Computed values

At the PBE level, ordered AlP0.5As0.5 (Pm, No. 6) (-0.8% uniaxial strain along [010]) shows an energy relative to the unstrained cell of 0.532 meV/atom and a uniaxial stress, positive in tension of -0.931 GPa.